Simulation summary

formula & case & method & remark & initial-state chemical shift of the O 1s binding energy from its mean in the defect-free film [eV] & initial-state O 1s core-level shift (CLS) from the same atom's binding energy in the pristine structure [eV] \\
\hline
amorphous In-Zn-O with In:Zn = 1:5 & O atom (bonded to 4 Zn; 2.82 Å from the defect) at an O vacancy (charge 0; the missing O was bonded to 4 Zn; nearest metals Zn at 1.7 Å, Zn at 1.8 Å, Zn at 1.9 Å, Zn at 2.1 Å and Zn at 3.2 Å) & r2SCAN meta-GGA & not checked against measurements; a learned potential made the glass; it may ionize in a larger cell; with the core hole its sign may differ & 0.32 & 0.16 \\
amorphous multicomponent oxide with In, Ga and Zn cations in a mole ratio of 3:2:1 & O atom (bonded to 2 In and 1 Ga; 3.50 Å from the defect) at an O vacancy (charge +2; the missing O was bonded to 1 In and 2 Ga; nearest metals In at 2.3 Å, Ga at 2.3 Å, Ga at 2.4 Å, In at 2.9 Å and In at 3.4 Å) & r2SCAN meta-GGA & not checked against measurements; a learned potential made the glass; includes a lasting rearrangement of the glass; without the cell's charged background, about 0.2 eV higher per unit of positive charge; with the core hole its sign may differ & 0.18 & -0.17 \\
amorphous Ga2O3 & O atom (bonded to 3 Ga; 3.74 Å from the defect) at an O vacancy (charge 0; the missing O was bonded to 3 Ga; nearest metals Ga at 1.6 Å, Ga at 1.8 Å, Ga at 2.1 Å, Ga at 3.1 Å and Ga at 3.3 Å) & r2SCAN meta-GGA & not checked against measurements; a learned potential made the glass; with the core hole its sign may differ & 0.14 & -0.03 \\
amorphous multicomponent oxide with In, Ga and Zn cations in a mole ratio of 4:1:1 & O atom (bonded to 2 In and 1 Ga; 3.33 Å from the defect) at interstitial H (charge -1; as H on metal; nearest metals Zn at 1.6 Å, In at 1.9 Å, Ga at 2.8 Å, In at 2.9 Å and Ga at 3.0 Å) & r2SCAN meta-GGA & not checked against measurements; a learned potential made the glass; usually not the lowest form at this charge; includes a lasting rearrangement of the glass; without the cell's charged background, about 0.2 eV higher per unit of positive charge; with the core hole its sign may differ & 0.01 & -0.07 \\
amorphous multicomponent oxide with In, Ga and Zn cations in a mole ratio of 2:1:3 & O atom (bonded to 2 In and 1 Zn; 2.82 Å from the defect) at interstitial H (charge -1; as a hydroxyl; nearest metals Zn at 2.1 Å, Zn at 2.3 Å, Zn at 2.4 Å, In at 2.5 Å and In at 2.7 Å) & r2SCAN meta-GGA & not checked against measurements; a learned potential made the glass; the structure isn't a minimum in HSE06; metals trap two of the electrons, and in HSE06 such forms are almost never as stable as charge +1; includes a lasting rearrangement of the glass; without the cell's charged background, about 0.2 eV higher per unit of positive charge; with the core hole its sign may differ & 0.15 & 0.18 \\
InGaZnO$_4$ in the amorphous state & O atom (bonded to 1 In, 2 Ga and 1 Zn; 3.53 Å from the defect) at an O vacancy with one H 3.5 Å away (charge -1; as H on metal; the missing O was bonded to 3 In and 1 Ga; the metals nearest to the vacant site are In at 1.6 Å, In at 1.8 Å, In at 2.2 Å, Zn at 3.5 Å and Ga at 3.6 Å) & r2SCAN meta-GGA & not checked against measurements; a learned potential made the glass; metals trap two of the electrons, and in HSE06 such forms are almost never as stable as charge +1; without the cell's charged background, about 0.2 eV higher per unit of positive charge; with the core hole its sign may differ & -0.04 & 0.16 \\
amorphous multicomponent oxide with In, Ga and Zn cations in a mole ratio of 1:1:2 & O atom (bonded to 1 In and 2 Zn; 2.79 Å from the defect) at interstitial H (charge -1; as H on metal; nearest metals Ga at 1.6 Å, In at 2.2 Å, Zn at 2.6 Å, Zn at 2.7 Å and Ga at 3.6 Å) & r2SCAN meta-GGA & not checked against measurements; a learned potential made the glass; usually not the lowest form at this charge; includes a lasting rearrangement of the glass; without the cell's charged background, about 0.2 eV higher per unit of positive charge; with the core hole its sign may differ & -0.56 & -0.07 \\
amorphous Ga-Zn oxide (Ga:Zn = 1:5) & O atom (of a hydroxyl; neighbours Zn at 1.98 Å (which has 4 O), Zn at 1.98 Å (4 O), Zn at 2.15 Å (5 O); H at 0.972 Å; 0.97 Å from the defect) at interstitial H (charge -1; as a hydroxyl; nearest metals Zn at 2.4 Å, Zn at 2.5 Å, Zn at 2.5 Å, Zn at 2.8 Å and Zn at 3.1 Å) & r2SCAN meta-GGA & not checked against measurements; a learned potential made the glass; it may ionize in a larger cell; metals trap two of the electrons, and in HSE06 such forms are almost never as stable as charge +1; without the cell's charged background, about 0.2 eV higher per unit of positive charge; with the core hole its sign may differ & 0.76 & 0.69 \\
amorphous In-Ga-Zn oxide (In:Ga:Zn = 1:3:6) & O atom (bonded to 1 In and 3 Zn; 3.81 Å from the defect) at interstitial H (charge -1; as a hydroxyl; nearest metals Zn at 2.6 Å, Zn at 2.6 Å, Zn at 2.6 Å, Ga at 2.7 Å and Zn at 2.7 Å) & r2SCAN meta-GGA & not checked against measurements; a learned potential made the glass; metals trap two of the electrons, and in HSE06 such forms are almost never as stable as charge +1; includes a lasting rearrangement of the glass; without the cell's charged background, about 0.2 eV higher per unit of positive charge; with the core hole its sign may differ & -0.04 & -0.15 \\
amorphous In-Ga-Zn oxide (In:Ga:Zn = 5:1:3) & O atom (bonded to 2 In and 1 Ga; 3.07 Å from the defect) at an O vacancy (charge 0; the missing O was bonded to 4 In; nearest metals In at 1.8 Å, In at 1.9 Å, In at 1.9 Å, In at 3.6 Å and In at 3.7 Å) & r2SCAN meta-GGA & not checked against measurements; a learned potential made the glass; with the core hole its sign may differ & -0.29 & 0.15 \\
amorphous multicomponent oxide with In, Ga and Zn cations in a mole ratio of 5:1:6 & O atom (bonded to 1 In and 3 Zn; 2.86 Å from the defect) at an O vacancy with one H 2.4 Å away (charge -1; as H on metal; the missing O was bonded to 1 In and 2 Zn; the metals nearest to the vacant site are Zn at 1.5 Å, Zn at 1.6 Å, In at 2.4 Å, Zn at 2.8 Å and Zn at 2.9 Å) & r2SCAN meta-GGA & not checked against measurements; a learned potential made the glass; it may ionize in a larger cell; metals trap two of the electrons, and in HSE06 such forms are almost never as stable as charge +1; without the cell's charged background, about 0.2 eV higher per unit of positive charge; with the core hole its sign may differ & -0.14 & -0.07 \\
amorphous Ga-Zn-O with Ga:Zn = 1:2 & O atom (bonded to 2 Ga and 1 Zn; 2.52 Å from the defect) at an O vacancy holding two H (charge +2; as one H on metal and a hydroxyl; the missing O was bonded to 2 Ga and 1 Zn; nearest metals Ga at 1.9 Å, Ga at 1.9 Å, Ga at 2.9 Å, Zn at 3.0 Å and Zn at 3.3 Å) & r2SCAN meta-GGA & not checked against measurements; a learned potential made the glass; without the cell's charged background, about 0.2 eV higher per unit of positive charge; with the core hole its sign may differ & -0.06 & 0.01 \\